With DFT (r2SCAN), we obtain for ordered GaP<sub>0.75</sub>As<sub>0.25</sub> (Amm2, No. 38) an a-axis lattice constant of 3.894 Å, a b of 7.786 Å and a unit-cell edge length c of 11.00 Å.
With DFT (PBE), we obtain for Li at the Zn position (Li<sub>Zn</sub>) (site 1 of 2) in Zn<sub>3</sub>V<sub>2</sub>O<sub>8</sub> (Cmce, No. 64) (1 in 6) an a-axis lattice constant of 6.136 Å, a b of 11.73 Å, a unit-cell edge length c of 8.325 Å, an average nearest-neighbor distance at the 6-coordinate dopant site of 2.181 Å and a relative variation of the volume per atom of -0.664 %.
With DFT (PBEsol), we obtain for Ge substituting for P (site 9 of 10) in Ga10AlInP10As2 (P1) (1 in 10) an a-axis lattice constant of 7.707 Å, a b of 7.929 Å, a unit-cell edge length c of 10.40 Å, an average nearest-neighbor distance at the 4-coordinate dopant site of 2.435 Å and a relative variation of the volume per atom of 1.003 %.
Calculations on CoCuSbAs (P3m1, No. 156) with DFT (PBEsol) yield an a-axis lattice constant of 3.816 Å, a unit-cell edge length c of 5.074 Å, a calculated density of 8.283 g/cm3, a nearest-neighbor distance averaged over all atoms of 2.440 Å and a smallest interatomic separation of 2.411 Å.
Calculations on Zr substituting for Y in TbYFe4 (F-43m) (1 in 4) with DFT (PBEsol) yield an a-axis lattice constant of 7.069 Å, an average nearest-neighbor distance at the 16-coordinate dopant site of 2.932 Å and a relative variation of the volume per atom of -1.055 %.
With DFT (PBEsol), we obtain for Pb substituting for Tl in TlPF6 (R-3m) (1 in 4) an a-axis lattice constant of 5.433 Å, a unit-cell edge length c of 14.31 Å, an average nearest-neighbor distance at the 12-coordinate dopant site of 3.081 Å and a relative variation of the volume per atom of -0.153 %.
Calculations on HfZrSi<sub>2</sub>O<sub>8</sub> (I-4m2, No. 119) with DFT (PBEsol) yield an a-axis lattice constant of 6.597 Å and a unit-cell edge length c of 5.971 Å.
Calculations on Bi at the Sb position (BiSb) (site 2 of 2) in trigonal GeSb<sub>4</sub>Te<sub>7</sub> (1 in 16) with rVV10 yield an a-axis lattice constant of 4.382 Å, a unit-cell edge length c of 23.97 Å, an average nearest-neighbor distance at the 6-coordinate dopant site of 3.193 Å and a relative variation of the volume per atom of 0.281 %.
Calculations on In<sub>6</sub>AlAs<sub>7</sub> (P1, No. 1) with DFT (r2SCAN) yield an a-axis lattice constant of 4.274 Å, a b of 9.550 Å and a unit-cell edge length c of 10.47 Å.
With rVV10, we obtain for Pb<sub>3</sub>BrI<sub>5</sub> (P3m1, No. 156) an a-axis lattice constant of 4.584 Å and a unit-cell edge length c of 20.64 Å.
With DFT (PBE), we obtain for ZrNbN<sub>2</sub> (P-3m1, No. 164) an a-axis lattice constant of 3.081 Å and a unit-cell edge length c of 11.08 Å.
Calculations on B at the C position (BC) (next to 2 Hf and 4 Ta) in HfTa<sub>3</sub>C<sub>4</sub> (R-3m, No. 166) (under +3% of biaxial strain in the (111) plane, 1 in 16) with DFT (PBE) yield an a-axis lattice constant of 6.574 Å, a unit-cell edge length c of 7.687 Å, an average nearest-neighbor distance at the 6-coordinate dopant site of 2.300 Å and a relative variation of the volume per atom of 0.349 %.
Calculations on Mo<sub>2</sub>S<sub>2</sub>SeTe (P3m1, No. 156) with PBE+D3(BJ) yield an a-axis lattice constant of 3.261 Å and a unit-cell edge length c of 12.63 Å.
With DFT (r2SCAN), we obtain for Cu substituting for Mg (site 3 of 3) in Mg2ZnO3 (P-3m1) (1 in 16) an a-axis lattice constant of 2.990 Å, a unit-cell edge length c of 14.63 Å, an average nearest-neighbor distance at the 6-coordinate dopant site of 2.122 Å and a relative variation of the volume per atom of 0.029 %.
With rVV10, we obtain for GeBi<sub>2</sub>Te<sub>4</sub> (R3m, No. 160) an a-axis lattice constant of 4.422 Å and a unit-cell edge length c of 42.28 Å.
With DFT (r2SCAN), we obtain for S at the N position (SN) in θ-TaN (P-6m2, No. 187) (1 in 18) an a-axis lattice constant of 2.960 Å, a unit-cell edge length c of 2.906 Å, an average nearest-neighbor distance at the 6-coordinate dopant site of 2.339 Å and a relative variation of the volume per atom of 2.381 %.
With DFT (PBE), we obtain for Ga<sub>2</sub>AlN<sub>3</sub> (Cm, No. 8) an a-axis lattice constant of 11.73 Å, a b of 3.187 Å, a unit-cell edge length c of 7.568 Å and an interaxial angle β in the conventional cell of 105.1 deg.
Calculations on Al at the Zn position (AlZn) in Mg<sub>2</sub>CdZnO<sub>4</sub> (P4mm, No. 99) (1 in 4) with DFT (PBE) yield an a-axis lattice constant of 3.056 Å, a unit-cell edge length c of 9.682 Å, an average nearest-neighbor distance at the 5-coordinate dopant site of 1.917 Å and a relative variation of the volume per atom of 2.462 %.
Calculations on In at the Ti position (InTi) in 1T-TiSe<sub>2</sub> (P-3m1, No. 164) (1 in 9) with PBE+D3(BJ) yield an a-axis lattice constant of 3.537 Å, a unit-cell edge length c of 5.839 Å, an average nearest-neighbor distance at the 6-coordinate dopant site of 2.702 Å and a relative variation of the volume per atom of 3.177 %.
With DFT (PBEsol), we obtain for Zn at the In position (ZnIn) in corundum-type In<sub>2</sub>O<sub>3</sub> (R-3c, No. 167) (1 in 12) an a-axis lattice constant of 5.489 Å, a unit-cell edge length c of 14.50 Å, an average nearest-neighbor distance at the 6-coordinate dopant site of 2.121 Å and a relative variation of the volume per atom of -1.403 %.
With DFT (PBEsol), we obtain for HgZn4SeS2Te2 (R3m) (remark: doubtful: the k-mesh, or the interpolation on it, may be too coarse) an a-axis lattice constant of 4.124 Å, a unit-cell edge length c of 50.16 Å, a calculated density of 5.802 g/cm3, a nearest-neighbor distance averaged over all atoms of 2.447 Å, a mean nearest-neighbour (NN) distance of selenium for a coordination number of 4 of 2.479 Å and a mean nearest-neighbour (NN) distance of sulfur for a coordination number of 4 of 2.416 Å.
With DFT (PBEsol), we obtain for TiBi<sub>2</sub>AlO<sub>6</sub> (R-3, No. 148) an a-axis lattice constant of 5.540 Å, a unit-cell edge length c of 12.90 Å, a calculated density of 8.552 g/cm3, a nearest-neighbor distance averaged over all atoms of 2.027 Å and a smallest interatomic separation of 1.918 Å.
With DFT (PBEsol), we obtain for Zr at the Lu position (ZrLu) in LuCu<sub>5</sub> (I-4m2, No. 119) (under -2% of biaxial strain in the (001) plane, 1 in 4) an a-axis lattice constant of 4.776 Å, a unit-cell edge length c of 6.951 Å, an average nearest-neighbor distance at the 16-coordinate dopant site of 2.838 Å and a relative variation of the volume per atom of -0.604 %.
Calculations on ordered ZnS<sub>0.5</sub>Se<sub>0.5</sub> (R3m, No. 160) with DFT (PBEsol) yield an a-axis lattice constant of 3.883 Å, a unit-cell edge length c of 19.04 Å, a calculated density of 4.845 g/cm3, a nearest-neighbor distance averaged over all atoms of 2.348 Å and a smallest interatomic separation of 2.315 Å.